Relaxed structures from a DFT study of interstitial Li at the C core of the basal 90° Shockley partial in SiC (P63mc)

They can include metastable forms and reference structures, such as a clean host or a free molecule. Learned potentials proposed many of the starting structures, and made any amorphous part.

The defect in the dipole's cell (C448LiSi448, charge +1), relaxed in r2SCAN:
897
Lattice="19.5304 -20.1947 -1.4829 17.7455 20.1947 1.5496 0 0 12.3107" pbc="T T T"
C 6.934 -3.005 -0.09
C 19.107 -17.976 -0.006
Si 20.904 -17.352 0.004
C 20.993 -15.46 0.013
C 15.696 -15.424 -0.002
Si 17.469 -14.803 0.008
Si 22.784 -14.836 0.02
C 17.505 -12.91 0.023
C 22.823 -12.931 0.035
Si 15.74 -12.274 0.02
Si 21.047 -12.292 0.033
C 10.431 -10.407 0.017
C 15.738 -10.394 0.032
C 21.056 -10.398 0.045
Si 13.964 -9.771 0.027
Si 19.275 -9.763 0.042
C 8.645 -7.942 -0.001
C 13.939 -7.89 0.037
Si 10.409 -7.326 0.014
Si 15.696 -7.255 0.049
C 10.386 -5.459 0.018
C 31.807 -5.317 0.036
Si 6.901 -4.87 -0.037
Si 28.178 -4.575 0.041
C 33.728 -2.814 0.01
C 28.169 -2.602 0.007
Si 5.248 -2.301 -0.035
Si 31.961 -2.15 -0.01
C 5.414 -0.396 -0.016
Si 26.397 -12.314 0.051
C 26.403 -10.399 0.056
Si 24.622 -9.751 0.055
C 19.252 -7.867 0.056
C 24.617 -7.836 0.067
C 29.972 -7.825 0.055
Si 21.024 -7.234 0.064
Si 26.399 -7.179 0.069
C 15.641 -5.37 0.066
C 20.97 -5.343 0.082
C 26.383 -5.259 0.082
Si 12.123 -4.796 0.053
Si 17.392 -4.727 0.077
Si 22.739 -4.696 0.092
C 12.047 -2.91 0.082
C 17.276 -2.834 0.096
C 22.624 -2.802 0.121
Si 10.278 -2.355 0.095
Si 15.479 -2.216 0.096
Si 20.798 -2.189 0.11
Si 26.227 -2.076 0.133
C 15.255 -0.33 0.12
C 20.585 -0.306 0.129
Si 18.782 0.321 0.113
Si 13.425 0.283 0.152
Si 24.054 0.368 0.191
C 9.83 -0.525 0.339
C 25.847 -0.221 0.301
C 8.233 -0.561 0.964
C 29.622 -0.194 1.311
Si 7.853 -2.394 1.399
Si 31.411 0.387 1.438
Si 18.251 -17.336 1.536
C 18.337 -15.445 1.547
Si 14.838 -14.774 1.538
Si 7.763 -7.35 1.534
C 7.768 -5.491 1.51
C 4.386 -2.907 1.502
C 30.995 -2.759 1.541
Si 2.669 -2.233 1.5
Si 34.654 -2.189 1.547
Si 29.206 -2.05 1.507
C 2.854 -0.333 1.494
C 34.866 -0.295 1.515
Si 4.65 0.286 1.498
Si 36.661 0.327 1.542
C 4.924 2.175 1.485
C 31.592 2.276 1.509
Si 6.768 2.773 1.464
Si 33.365 2.882 1.528
Si 28.172 3.023 1.529
C 6.824 4.676 1.503
C 28.185 4.872 1.544
Si 29.954 5.455 1.544
Si 10.434 10.441 1.545
C 15.794 12.305 1.537
C 21.091 12.268 1.543
Si 17.576 12.921 1.537
Si 22.863 12.865 1.545
Si 12.24 12.975 1.534
C 22.885 14.735 1.531
C 17.628 14.813 1.522
Si 19.413 15.43 1.524
Si 14.091 15.483 1.515
C 19.521 17.328 1.51
Si 17.782 17.983 1.502
C 23.666 -15.479 1.561
Si 20.119 -14.819 1.557
C 14.861 -12.89 1.555
C 20.159 -12.92 1.57
C 25.496 -12.949 1.584
Si 13.095 -12.265 1.552
Si 18.388 -12.285 1.566
Si 23.718 -12.301 1.58
C 13.088 -10.396 1.562
C 18.392 -10.397 1.577
C 23.729 -10.397 1.59
Si 11.312 -9.793 1.555
Si 16.616 -9.764 1.574
Si 21.945 -9.759 1.588
Si 27.295 -9.747 1.598
C 11.294 -7.924 1.555
C 16.589 -7.874 1.586
C 21.93 -7.856 1.601
C 27.297 -7.821 1.604
Si 13.05 -7.286 1.574
Si 18.353 -7.244 1.596
Si 23.708 -7.213 1.608
Si 29.079 -7.17 1.593
C 13.008 -5.411 1.589
C 18.295 -5.356 1.612
C 23.667 -5.314 1.626
C 29.09 -5.236 1.582
Si 9.528 -4.895 1.573
Si 14.747 -4.747 1.605
Si 20.055 -4.716 1.623
Si 30.92 -4.659 1.571
Si 25.446 -4.647 1.632
C 9.535 -3.058 1.613
C 14.64 -2.854 1.628
C 19.937 -2.823 1.644
Si 12.852 -2.255 1.635
Si 18.129 -2.202 1.637
C 17.927 -0.317 1.649
C 10.518 2.095 1.617
C 15.953 2.202 1.626
C 21.26 2.227 1.637
C 26.437 2.39 1.638
Si 12.319 2.775 1.619
Si 17.716 2.836 1.624
Si 22.997 2.875 1.641
C 12.249 4.675 1.589
C 17.627 4.724 1.602
C 22.931 4.759 1.608
Si 8.637 5.289 1.556
Si 14.035 5.334 1.591
Si 19.391 5.361 1.602
Si 24.672 5.431 1.595
C 8.644 7.219 1.552
C 14 7.24 1.573
C 19.347 7.253 1.582
C 24.65 7.301 1.576
C 29.959 7.326 1.561
Si 12.213 7.867 1.565
Si 17.566 7.875 1.577
Si 22.875 7.89 1.578
Si 28.185 7.928 1.561
C 12.21 9.779 1.551
C 17.552 9.765 1.56
C 22.859 9.762 1.563
Si 15.778 10.404 1.553
Si 21.088 10.384 1.559
Si 26.4 10.386 1.562
C 25.354 -2.748 1.669
Si 23.491 -2.159 1.665
C 12.556 -0.372 1.708
C 23.227 -0.281 1.716
Si 16.115 0.309 1.65
Si 21.429 0.336 1.671
Si 10.679 0.197 1.805
Si 26.628 0.545 1.883
Si 7.456 0.207 2.72
Si 28.834 0.551 2.813
C 5.587 -0.373 2.95
Si 6.924 -4.857 3.036
C 6.995 -2.978 2.973
Si 5.309 -2.271 3.006
C 32.234 -0.263 2.993
Si 2.035 0.312 3.031
Si 34.03 0.348 3.048
C 7.688 2.102 2.965
C 2.241 2.203 3.029
C 29.014 2.397 3.047
Si 4.053 2.823 3.029
Si 5.938 5.333 3.047
C 16.877 17.355 3.044
C 19.112 -17.975 3.078
Si 20.912 -17.354 3.089
C 20.995 -15.462 3.098
C 15.695 -15.423 3.075
Si 17.467 -14.802 3.086
Si 22.788 -14.841 3.106
C 17.504 -12.909 3.101
C 22.824 -12.935 3.118
Si 15.74 -12.273 3.097
Si 21.048 -12.293 3.113
Si 26.398 -12.315 3.128
C 10.433 -10.407 3.094
C 15.738 -10.394 3.109
C 21.057 -10.398 3.123
C 26.403 -10.4 3.134
Si 13.964 -9.773 3.104
Si 19.275 -9.763 3.12
Si 24.622 -9.751 3.132
C 8.647 -7.948 3.076
C 13.939 -7.893 3.113
C 19.252 -7.867 3.133
C 24.617 -7.836 3.144
C 29.972 -7.824 3.132
Si 10.416 -7.346 3.098
Si 15.696 -7.256 3.125
Si 21.024 -7.234 3.142
Si 26.399 -7.179 3.146
C 10.403 -5.494 3.109
C 15.642 -5.372 3.141
C 31.807 -5.317 3.113
Si 12.134 -4.812 3.135
Si 28.178 -4.575 3.118
C 33.726 -2.813 3.09
C 28.168 -2.602 3.085
Si 31.96 -2.15 3.069
C 34.211 2.238 3.068
Si 9.559 2.695 3.115
Si 30.771 2.946 3.054
C 9.538 4.626 3.107
C 14.949 4.71 3.134
C 20.287 4.735 3.145
C 25.554 4.833 3.136
C 30.818 4.82 3.079
Si 11.335 5.3 3.119
Si 16.724 5.352 3.135
Si 22.041 5.378 3.142
Si 27.308 5.469 3.093
C 11.319 7.222 3.104
C 16.679 7.25 3.117
C 22.003 7.264 3.121
C 27.302 7.331 3.099
Si 9.54 7.868 3.091
Si 14.894 7.873 3.11
Si 20.227 7.877 3.118
Si 25.526 7.913 3.111
C 9.541 9.789 3.084
C 14.885 9.771 3.094
C 20.209 9.76 3.101
C 25.515 9.775 3.102
Si 13.108 10.417 3.087
Si 18.439 10.395 3.095
Si 23.741 10.379 3.1
C 13.124 12.328 3.074
C 18.45 12.29 3.079
C 23.738 12.251 3.085
Si 14.915 12.941 3.073
Si 20.225 12.901 3.079
C 14.966 14.837 3.058
C 20.269 14.789 3.065
Si 22.044 15.394 3.065
Si 16.764 15.457 3.059
C 20.97 -5.343 3.159
C 26.383 -5.259 3.16
Si 17.392 -4.728 3.153
Si 22.739 -4.696 3.17
C 12.076 -2.926 3.169
C 17.278 -2.835 3.171
C 22.624 -2.802 3.198
Si 10.312 -2.398 3.184
Si 15.482 -2.218 3.17
Si 20.798 -2.19 3.186
Si 26.227 -2.076 3.211
C 15.26 -0.332 3.192
C 20.587 -0.306 3.203
Si 13.432 0.279 3.22
Si 18.785 0.321 3.185
C 13.261 2.173 3.162
C 18.62 2.213 3.166
C 23.875 2.258 3.187
Si 15.037 2.819 3.158
Si 20.37 2.849 3.17
Si 25.577 2.97 3.174
Si 24.054 0.368 3.269
C 25.847 -0.221 3.379
C 9.889 -0.563 3.457
C 8.307 -0.558 4.131
C 29.62 -0.194 4.389
Si 7.888 -2.392 4.489
C 2.933 -0.332 4.549
Si 4.763 0.277 4.517
Si 31.408 0.388 4.516
Si 6.796 2.766 4.519
Si 18.247 -17.334 4.611
C 18.334 -15.443 4.624
Si 14.837 -14.774 4.616
Si 20.115 -14.817 4.634
C 14.861 -12.891 4.633
C 20.157 -12.919 4.647
Si 13.096 -12.266 4.63
Si 18.387 -12.284 4.643
C 13.09 -10.399 4.641
Si 11.315 -9.799 4.636
C 11.3 -7.935 4.639
Si 7.766 -7.353 4.609
C 7.776 -5.493 4.586
Si 30.919 -4.66 4.649
C 4.425 -2.891 4.555
C 30.994 -2.759 4.619
Si 2.7 -2.23 4.565
Si 34.657 -2.188 4.625
Si 29.205 -2.05 4.585
C 34.875 -0.294 4.596
Si 36.677 0.328 4.623
C 4.957 2.167 4.557
C 31.59 2.276 4.587
Si 33.363 2.883 4.606
Si 28.172 3.023 4.607
C 6.835 4.672 4.578
C 28.185 4.872 4.621
Si 8.643 5.293 4.63
Si 29.954 5.455 4.622
C 8.646 7.221 4.63
C 29.96 7.325 4.638
Si 12.215 7.869 4.641
Si 28.186 7.927 4.638
C 12.211 9.78 4.627
C 17.553 9.767 4.637
C 22.859 9.761 4.641
Si 10.434 10.441 4.621
Si 15.779 10.405 4.63
Si 21.09 10.388 4.637
Si 26.4 10.382 4.639
C 15.796 12.306 4.614
C 21.097 12.274 4.62
Si 17.578 12.923 4.615
Si 22.869 12.874 4.619
Si 12.24 12.975 4.611
C 17.631 14.816 4.601
C 22.9 14.751 4.601
Si 19.418 15.437 4.601
Si 14.091 15.483 4.594
C 19.528 17.335 4.59
Si 17.788 17.986 4.583
C 17.982 19.884 4.569
C 25.499 -12.954 4.662
Si 23.721 -12.301 4.657
C 18.391 -10.396 4.655
C 23.73 -10.397 4.668
Si 16.615 -9.763 4.651
Si 21.946 -9.759 4.666
Si 27.295 -9.746 4.675
C 16.588 -7.874 4.664
C 21.93 -7.856 4.679
C 27.297 -7.82 4.682
Si 13.054 -7.293 4.654
Si 18.353 -7.244 4.673
Si 23.708 -7.213 4.685
Si 29.079 -7.169 4.67
C 13.018 -5.42 4.67
C 18.295 -5.357 4.69
C 23.666 -5.314 4.703
C 29.09 -5.236 4.659
Si 9.539 -4.912 4.654
Si 14.754 -4.751 4.684
Si 20.056 -4.717 4.7
Si 25.446 -4.647 4.709
C 9.558 -3.08 4.7
C 14.658 -2.858 4.708
C 19.939 -2.824 4.721
C 25.353 -2.748 4.746
Si 12.877 -2.26 4.716
Si 18.133 -2.204 4.712
Si 23.49 -2.159 4.742
C 17.938 -0.318 4.721
Si 16.133 0.309 4.718
Si 21.427 0.335 4.749
C 10.538 2.088 4.683
C 15.958 2.203 4.698
C 21.259 2.226 4.715
C 26.437 2.39 4.716
Si 12.332 2.776 4.689
Si 17.719 2.837 4.699
Si 22.996 2.874 4.719
C 12.255 4.677 4.664
C 17.629 4.725 4.678
C 22.931 4.759 4.685
Si 14.039 5.336 4.667
Si 19.392 5.362 4.679
Si 24.672 5.43 4.673
C 14.002 7.242 4.651
C 19.347 7.254 4.659
C 24.65 7.301 4.653
Si 17.568 7.877 4.653
Si 22.875 7.889 4.656
C 12.601 -0.374 4.786
C 23.225 -0.281 4.793
Si 10.737 0.183 4.89
Si 26.627 0.545 4.961
Si 7.539 0.212 5.818
Si 28.833 0.551 5.892
C 7.015 -2.982 6.049
C 5.66 -0.39 6.024
C 7.734 2.107 6.027
C 19.11 -17.975 6.147
Si 6.935 -4.862 6.114
Si 5.332 -2.287 6.075
Si 31.96 -2.15 6.146
C 32.233 -0.262 6.069
Si 2.097 0.304 6.1
Si 34.028 0.349 6.121
C 2.271 2.194 6.113
C 34.208 2.239 6.145
C 29.013 2.397 6.125
Si 4.093 2.792 6.113
Si 30.771 2.947 6.131
C 4.152 4.694 6.131
Si 5.949 5.326 6.123
C 14.967 14.838 6.135
C 20.281 14.796 6.139
Si 22.061 15.405 6.133
Si 16.766 15.458 6.136
C 16.881 17.357 6.122
Si 20.907 -17.353 6.155
C 20.994 -15.461 6.17
C 15.694 -15.423 6.153
Si 17.466 -14.801 6.163
Si 22.786 -14.837 6.175
C 17.503 -12.909 6.179
C 22.823 -12.933 6.191
Si 15.739 -12.273 6.175
Si 21.047 -12.292 6.188
Si 26.4 -12.312 6.204
C 10.434 -10.409 6.175
C 15.738 -10.394 6.187
C 21.057 -10.397 6.201
C 26.404 -10.399 6.211
Si 13.964 -9.773 6.184
Si 19.275 -9.763 6.198
Si 24.623 -9.75 6.21
C 8.649 -7.953 6.151
C 13.939 -7.893 6.195
C 19.252 -7.866 6.211
C 24.617 -7.835 6.222
C 29.972 -7.823 6.21
Si 10.419 -7.35 6.179
Si 15.697 -7.257 6.205
Si 21.024 -7.234 6.219
Si 26.399 -7.178 6.224
C 10.41 -5.499 6.193
C 15.645 -5.374 6.222
C 20.97 -5.343 6.237
C 26.383 -5.258 6.238
C 31.807 -5.317 6.191
Si 12.144 -4.819 6.213
Si 17.395 -4.729 6.232
Si 22.739 -4.696 6.247
Si 28.177 -4.575 6.196
C 12.101 -2.938 6.247
C 33.726 -2.814 6.166
C 28.168 -2.602 6.162
Si 15.496 -2.22 6.248
C 13.283 2.179 6.232
C 18.617 2.213 6.244
Si 9.601 2.71 6.179
Si 15.05 2.826 6.231
Si 20.369 2.848 6.248
C 9.553 4.637 6.181
C 14.957 4.716 6.21
C 20.287 4.734 6.223
C 25.554 4.833 6.213
C 30.818 4.82 6.157
Si 11.347 5.31 6.194
Si 16.728 5.355 6.212
Si 22.041 5.378 6.22
Si 27.308 5.469 6.17
C 11.324 7.228 6.182
C 16.682 7.252 6.194
C 22.003 7.264 6.198
C 27.302 7.331 6.177
Si 9.544 7.874 6.167
Si 14.897 7.876 6.186
Si 20.227 7.878 6.195
Si 25.526 7.912 6.188
C 9.542 9.792 6.161
C 14.886 9.774 6.17
C 20.21 9.761 6.178
C 25.515 9.773 6.18
Si 13.11 10.42 6.164
Si 18.44 10.397 6.172
Si 23.741 10.379 6.177
C 13.125 12.33 6.151
C 18.454 12.293 6.156
C 23.74 12.253 6.16
Si 14.916 12.942 6.15
Si 20.23 12.906 6.155
C 17.286 -2.837 6.251
C 22.624 -2.802 6.276
Si 10.345 -2.413 6.258
Si 20.798 -2.19 6.265
Si 26.226 -2.076 6.289
C 15.3 -0.333 6.26
C 20.585 -0.307 6.283
Si 13.501 0.286 6.276
Si 18.782 0.32 6.265
Si 24.053 0.368 6.347
C 23.875 2.258 6.264
Si 25.577 2.971 6.252
C 9.983 -0.577 6.522
C 25.846 -0.221 6.456
C 8.451 -0.551 7.186
C 29.62 -0.194 7.466
C 4.413 -2.908 7.619
Si 7.892 -2.389 7.565
Si 2.697 -2.247 7.641
Si 4.837 0.194 7.606
Si 31.408 0.388 7.592
Si 6.896 2.779 7.575
C 18.021 19.883 7.644
Si 18.247 -17.335 7.685
C 18.335 -15.444 7.7
Si 14.837 -14.774 7.694
Si 20.115 -14.817 7.709
C 25.499 -12.953 7.735
C 14.861 -12.891 7.711
C 20.157 -12.919 7.724
Si 13.095 -12.266 7.708
Si 18.387 -12.284 7.721
Si 23.72 -12.3 7.732
C 13.089 -10.397 7.72
C 18.392 -10.396 7.733
C 23.73 -10.396 7.745
Si 11.314 -9.795 7.718
Si 16.616 -9.763 7.73
Si 21.945 -9.759 7.743
C 11.297 -7.928 7.726
C 16.589 -7.874 7.743
Si 7.768 -7.36 7.684
Si 13.052 -7.289 7.737
Si 29.079 -7.169 7.748
C 7.781 -5.508 7.659
C 29.09 -5.236 7.737
Si 9.539 -4.907 7.732
Si 30.92 -4.66 7.727
C 30.994 -2.759 7.696
Si 34.659 -2.189 7.698
Si 29.205 -2.05 7.663
C 2.982 -0.351 7.652
C 34.876 -0.294 7.663
Si 36.676 0.328 7.684
C 5.022 2.122 7.672
C 10.584 2.119 7.744
C 31.589 2.276 7.664
Si 33.362 2.884 7.683
Si 28.172 3.023 7.685
C 6.858 4.671 7.66
C 12.271 4.695 7.74
C 28.185 4.872 7.699
Si 8.663 5.309 7.705
Si 14.05 5.345 7.744
Si 29.954 5.455 7.7
C 8.65 7.229 7.706
C 14.008 7.248 7.727
C 19.348 7.254 7.736
C 24.65 7.301 7.732
C 29.96 7.325 7.716
Si 12.221 7.876 7.717
Si 17.568 7.877 7.731
Si 22.875 7.889 7.734
Si 28.186 7.926 7.718
C 12.213 9.785 7.704
C 17.553 9.767 7.714
C 22.859 9.761 7.718
Si 10.435 10.443 7.699
Si 15.779 10.406 7.708
Si 21.091 10.388 7.714
Si 26.401 10.379 7.716
C 15.797 12.307 7.692
C 21.098 12.275 7.697
Si 17.58 12.924 7.691
Si 22.871 12.874 7.694
Si 12.24 12.976 7.688
C 17.635 14.817 7.676
C 22.906 14.753 7.674
Si 19.423 15.437 7.673
Si 14.091 15.483 7.671
C 19.541 17.337 7.655
Si 17.8 17.986 7.654
Si 27.296 -9.745 7.752
C 21.93 -7.856 7.756
C 27.297 -7.82 7.759
Si 18.354 -7.244 7.752
Si 23.708 -7.212 7.763
C 13.016 -5.413 7.757
C 18.296 -5.357 7.769
C 23.666 -5.314 7.781
Si 14.756 -4.751 7.765
Si 20.056 -4.717 7.779
Si 25.445 -4.647 7.787
C 9.556 -3.076 7.768
C 14.665 -2.86 7.789
C 19.939 -2.824 7.801
C 25.353 -2.748 7.824
Si 12.892 -2.259 7.79
Si 18.133 -2.204 7.794
Si 23.49 -2.159 7.82
C 12.703 -0.368 7.826
C 17.934 -0.318 7.806
Si 16.129 0.31 7.807
Si 21.426 0.335 7.828
C 15.955 2.203 7.781
C 21.258 2.226 7.793
C 26.437 2.39 7.794
Si 12.362 2.8 7.759
Si 17.718 2.837 7.78
Si 22.996 2.874 7.796
C 17.629 4.725 7.757
C 22.93 4.759 7.763
Si 19.392 5.362 7.757
Si 24.672 5.43 7.751
C 23.225 -0.281 7.871
Si 10.926 0.221 7.883
Si 26.627 0.545 8.039
Si 8.37 0.19 8.957
Si 28.833 0.551 8.97
C 6.967 -3.036 9.085
C 32.234 -0.263 9.145
C 7.865 2.126 9.124
C 19.107 -17.977 9.223
Si 20.902 -17.354 9.233
C 20.993 -15.461 9.245
C 15.695 -15.424 9.231
Si 17.467 -14.803 9.241
C 8.646 -7.944 9.234
Si 6.921 -4.888 9.175
C 33.728 -2.814 9.241
C 28.168 -2.602 9.24
Si 5.264 -2.384 9.189
Si 31.961 -2.15 9.222
Si 2.055 0.303 9.162
Si 34.03 0.348 9.195
Li 6.084 1.285 9.247
C 2.25 2.196 9.174
C 34.209 2.238 9.22
C 29.013 2.397 9.203
Si 4.052 2.82 9.179
Si 30.771 2.946 9.209
C 4.145 4.707 9.193
C 30.818 4.82 9.235
Si 5.948 5.33 9.194
Si 27.308 5.469 9.248
Si 9.547 7.877 9.246
C 9.543 9.793 9.239
C 14.886 9.774 9.249
Si 13.109 10.42 9.243
C 13.125 12.329 9.23
C 18.452 12.291 9.233
C 23.739 12.252 9.238
Si 14.916 12.942 9.228
Si 20.228 12.901 9.232
C 14.968 14.838 9.212
C 20.276 14.79 9.214
Si 22.055 15.388 9.204
Si 16.767 15.457 9.211
C 16.883 17.355 9.192
Si 22.784 -14.834 9.251
C 17.504 -12.909 9.256
C 22.823 -12.931 9.267
Si 15.74 -12.274 9.253
Si 21.046 -12.291 9.265
Si 26.398 -12.312 9.281
C 10.432 -10.408 9.253
C 15.738 -10.394 9.265
C 21.056 -10.397 9.278
C 26.404 -10.399 9.288
Si 13.964 -9.772 9.262
Si 19.275 -9.763 9.276
Si 24.622 -9.75 9.287
C 13.94 -7.892 9.274
C 19.252 -7.866 9.289
C 24.617 -7.835 9.299
C 29.972 -7.824 9.288
Si 10.413 -7.333 9.264
Si 15.697 -7.256 9.284
Si 21.024 -7.234 9.297
Si 26.399 -7.178 9.302
C 10.395 -5.471 9.282
C 15.644 -5.372 9.303
C 20.97 -5.343 9.315
C 26.383 -5.258 9.315
C 31.808 -5.317 9.268
Si 12.127 -4.793 9.291
Si 17.394 -4.728 9.311
Si 22.739 -4.696 9.325
Si 28.178 -4.575 9.274
C 12.06 -2.899 9.321
C 17.283 -2.835 9.332
Si 10.297 -2.321 9.302
Si 15.49 -2.217 9.333
Si 20.798 -2.19 9.344
Si 18.781 0.321 9.346
C 13.268 2.181 9.323
C 18.617 2.213 9.324
C 23.875 2.258 9.342
Si 9.659 2.774 9.261
Si 15.044 2.824 9.317
Si 20.369 2.848 9.326
Si 25.577 2.971 9.33
C 9.579 4.674 9.258
C 14.954 4.715 9.291
C 20.286 4.734 9.301
C 25.554 4.832 9.291
Si 11.364 5.329 9.274
Si 16.727 5.354 9.291
Si 22.041 5.378 9.298
C 11.331 7.24 9.259
C 16.682 7.251 9.272
C 22.003 7.264 9.276
C 27.302 7.331 9.255
Si 14.897 7.877 9.266
Si 20.227 7.877 9.273
Si 25.526 7.913 9.267
C 20.209 9.76 9.255
C 25.516 9.775 9.259
Si 18.439 10.396 9.25
Si 23.74 10.379 9.254
C 22.624 -2.802 9.354
Si 26.226 -2.076 9.366
C 5.618 -0.554 9.383
C 10.077 -0.422 9.404
C 15.279 -0.331 9.359
C 20.584 -0.306 9.362
Si 13.466 0.288 9.385
Si 24.053 0.367 9.425
C 25.846 -0.221 9.534
C 7.163 -0.527 10.164
C 29.622 -0.194 10.544
Si 7.693 -2.369 10.635
C 7.762 -5.482 10.744
C 4.379 -2.942 10.736
Si 2.663 -2.257 10.726
Si 29.206 -2.05 10.74
C 2.828 -0.354 10.719
C 34.872 -0.295 10.74
Si 31.41 0.387 10.669
C 4.963 2.139 10.702
C 31.59 2.276 10.741
Si 6.87 2.821 10.735
C 6.848 4.693 10.731
Si 14.091 15.483 10.747
C 19.532 17.326 10.729
Si 17.792 17.983 10.726
C 17.996 19.881 10.702
Si 18.248 -17.337 10.764
C 18.336 -15.446 10.778
Si 14.838 -14.774 10.772
Si 20.116 -14.818 10.786
C 14.861 -12.891 10.788
C 20.158 -12.92 10.801
C 25.497 -12.947 10.814
Si 13.095 -12.265 10.786
Si 18.387 -12.285 10.798
Si 23.718 -12.298 10.81
C 13.088 -10.397 10.797
C 18.392 -10.397 10.811
C 23.729 -10.395 10.822
Si 11.313 -9.794 10.793
Si 16.616 -9.763 10.807
Si 21.945 -9.759 10.821
Si 27.295 -9.747 10.831
C 11.298 -7.927 10.797
C 16.589 -7.874 10.821
C 21.93 -7.856 10.834
C 27.296 -7.82 10.837
Si 7.765 -7.345 10.767
Si 13.051 -7.283 10.81
Si 18.354 -7.244 10.829
Si 23.708 -7.213 10.841
Si 29.079 -7.17 10.826
C 13.009 -5.405 10.827
C 18.296 -5.356 10.847
C 29.09 -5.236 10.815
Si 9.502 -4.837 10.796
Si 14.748 -4.745 10.841
Si 30.92 -4.66 10.804
C 9.456 -2.935 10.821
C 30.995 -2.759 10.773
Si 34.657 -2.189 10.776
Si 4.596 0.209 10.78
Si 36.67 0.326 10.762
Si 33.363 2.882 10.76
Si 28.172 3.023 10.763
C 12.26 4.687 10.823
C 17.628 4.725 10.836
C 22.931 4.759 10.841
C 28.185 4.872 10.777
Si 8.662 5.309 10.787
Si 14.043 5.34 10.826
Si 19.392 5.362 10.835
Si 24.672 5.431 10.829
Si 29.954 5.455 10.778
C 8.65 7.229 10.784
C 14.005 7.245 10.807
C 19.347 7.253 10.814
C 24.65 7.301 10.81
C 29.959 7.325 10.794
Si 12.219 7.874 10.8
Si 17.567 7.876 10.809
Si 22.875 7.89 10.812
Si 28.185 7.927 10.795
C 12.212 9.783 10.785
C 17.552 9.765 10.792
C 22.859 9.762 10.796
Si 10.435 10.443 10.779
Si 15.778 10.405 10.786
Si 21.089 10.385 10.792
Si 26.4 10.384 10.796
C 15.795 12.306 10.77
C 21.093 12.269 10.775
Si 17.577 12.921 10.769
Si 22.864 12.867 10.773
Si 12.24 12.975 10.767
C 22.89 14.742 10.755
C 17.631 14.813 10.753
Si 19.418 15.427 10.751
C 23.667 -5.314 10.859
Si 20.056 -4.716 10.857
Si 25.446 -4.647 10.865
C 14.643 -2.852 10.865
C 19.938 -2.823 10.879
C 25.353 -2.748 10.902
Si 12.857 -2.247 10.871
Si 18.131 -2.202 10.873
Si 23.49 -2.159 10.898
C 12.572 -0.364 10.942
C 17.931 -0.317 10.886
C 23.225 -0.281 10.949
Si 16.122 0.311 10.892
Si 21.427 0.336 10.906
C 10.54 2.127 10.852
C 15.953 2.204 10.862
C 21.259 2.227 10.87
C 26.437 2.39 10.871
Si 12.337 2.788 10.857
Si 17.717 2.837 10.859
Si 22.996 2.875 10.874
Si 10.703 0.228 11.001
Si 26.628 0.545 11.116
Si 7.17 0.214 11.986
Si 28.835 0.55 12.047
C 32.235 -0.263 12.223
C 7.665 2.092 12.228
Si 2.01 0.306 12.266
Si 34.03 0.347 12.275
C 2.244 2.197 12.25
C 34.21 2.237 12.299
C 29.014 2.397 12.281
Si 4.062 2.813 12.255
Si 30.772 2.946 12.287
C 9.535 4.624 12.341
C 4.141 4.709 12.265
C 30.818 4.819 12.312
Si 5.94 5.338 12.281
Si 27.308 5.469 12.326
C 11.319 7.223 12.337
C 27.301 7.331 12.332
Si 9.542 7.872 12.327
Si 14.895 7.874 12.345
Si 25.526 7.914 12.344
C 9.542 9.791 12.318
C 14.885 9.772 12.328
C 20.208 9.759 12.333
C 25.515 9.776 12.336
Si 13.109 10.419 12.322
Si 18.437 10.393 12.328
Si 23.741 10.381 12.333
C 13.124 12.329 12.308
C 18.447 12.287 12.312
C 23.738 12.256 12.317
Si 14.915 12.941 12.306
Si 20.221 12.895 12.312
C 14.967 14.837 12.29
C 20.263 14.78 12.296
Si 22.039 15.371 12.301
Si 16.766 15.456 12.289
C 16.881 17.355 12.27
C 13.261 2.177 12.404
C 18.618 2.213 12.401
C 23.876 2.258 12.42
Si 9.557 2.686 12.358
Si 15.037 2.82 12.396
Si 20.369 2.849 12.404
Si 25.577 2.971 12.408
C 14.95 4.712 12.37
C 20.287 4.735 12.379
C 25.554 4.832 12.369
Si 11.336 5.3 12.354
Si 16.724 5.352 12.37
Si 22.041 5.378 12.376
C 16.68 7.25 12.35
C 22.003 7.264 12.354
Si 20.226 7.876 12.351
C 17.967 19.881 13.797
